Calculated properties

We ran r2SCAN on MgLaScO<sub>4</sub> in I4mm (fixed MgLaLuO<sub>4</sub> cell) and found that its mean electron effective mass is 0.66 m_e. When PbGeO2 in P4/nmm is calculated with r2SCAN+rVV10, the mean electron effective mass is 0.37 m_e. We ran PBE+D3(BJ) on MgZnNBr in R3m (pressure: 1.5 GPa) and found that its mean electron effective mass is 0.16 m_e. When CsSi in I4<sub>1</sub>/acd (under biaxial strain of +2.25% in the (100) plane, other dimensions fixed) is calculated with PBEsol, the mean electron effective mass is 0.56 m_e. We ran GLLB-SC on 3R-MoS<sub>2</sub> (shear strain of +0.75% between the [0001] and [11-20] directions) (remark: doubtful: the result may have an error that comes from the set-up or the analysis) and found that its mean electron effective mass is 0.62 m_e. As measured, MoS2 (P63/mmc) has an electron mass of 0.85 m_e (approximate, electron-doped surface layer, density of order 1e13 cm-2, ARPES). We ran LDA on Mg<sub>2</sub>TiO<sub>4</sub> in P4<sub>1</sub>22 (-3% isotropic strain within the (001) plane) and found that its mean electron effective mass is 2.97 m_e. When Y3Sc2InN6 in P3m1 is calculated with r2SCAN, the mean electron effective mass is 0.38 m_e. We ran revPBE+D3(BJ) on theta-Al<sub>2</sub>O<sub>3</sub> (under biaxial strain of +2% in the (001) plane, other dimensions fixed) and found that its mean electron effective mass is 0.37 m_e.